ZnAl4As4S in R3m, -1.2% isotropic strain within the (0001) plane | HSE | electron effective mass m* 0.33 m0
Sc3InGa2Al4P10 in C2 | GGA-PBEsol | electron effective mass m* 0.60 m0
C10H18 in P2_1/c | TM | electron effective mass m* 1.78 m0
Mg2HgZnS4 in I-42m | GGA-PBEsol | electron effective mass m* 0.19 m0
Cd2Zn4S3Se3 in P3m1 | r²SCAN | electron effective mass m* 0.15 m0
Rb2TeCl4Br2 in I4/mmm, on the lattice of Cs2TeCl4Br2 | vdW-DF3-opt1 | electron effective mass m* 0.47 m0
C4H6I2N2Zn in Cmcm, under 8 GPa pressure | r2SCAN+D3(BJ) (remark: doubtful: two programs disagree under rVV10) | electron effective mass m* 1.11 m0
CsK2InBr4 in I4/mmm, under 4 GPa pressure | GLLB-SC | electron effective mass m* 0.44 m0